Crystal	Symmetry	Functional	Result
Mo8Mn	No. 139	r²SCAN	C11 407 GPa; C12 147 GPa; C13 150 GPa; C33 442 GPa; C44 98.9 GPa; C66 91.4 GPa
CaPd4Zn2Al	No. 166	r²SCAN	C11 180 GPa; C12 101 GPa; C13 58.7 GPa; C33 63.7 GPa; C44 24.0 GPa; C14 -21.3 GPa
Na5Er4Si4O16F	I-4	r²SCAN	C11 196 GPa; C12 89.2 GPa; C13 76.6 GPa; C33 234 GPa; C44 57.5 GPa; C66 53.3 GPa
LuCu5	F-43m	r²SCAN	C11 184 GPa; C12 102 GPa; C44 44.1 GPa
C10H8Cl2Cu2N2	No. 14	r2SCAN+rVV10	C11 29.7 GPa; C12 11.0 GPa; C13 13.1 GPa; C22 49.8 GPa; C23 12.8 GPa; C33 26.0 GPa
Ba2PdO2F2	No. 139	r²SCAN	C11 154 GPa; C12 86.0 GPa; C13 52.7 GPa; C33 130 GPa; C44 35.8 GPa; C66 47.0 GPa
Ca3(BO3)2	No. 58	r²SCAN	C44 30.5 GPa; C55 58.2 GPa; C66 55.4 GPa
LaBi3Te6	No. 11	r2SCAN+rVV10	C46 3.7 GPa